{"formula": "Lu2OSeF2", "sg": "R-3m", "xc": "r2SCAN meta-GGA", "unit-cell parameter a [angstrom]": 3.832, "unit-cell edge length c [angstrom]": 41.75, "density [g/cm³]": 9.063, "mean nearest-neighbour (NN) spacing [angstrom]": 2.333, "shortest bond length from F to its first coordination sphere [angstrom]": 2.217, "distance from fluorine to the furthest atom in its first coordination sphere [angstrom]": 2.497}
{"formula": "tetragonal strontium bismuth fluoride (Sr2BiF2)", "sg": "I4/mmm", "xc": "r2SCAN meta-GGA", "unit-cell parameter a [angstrom]": 4.068, "unit-cell edge length c [angstrom]": 14.38, "density [g/cm³]": 5.891, "mean nearest-neighbour (NN) spacing [angstrom]": 2.701}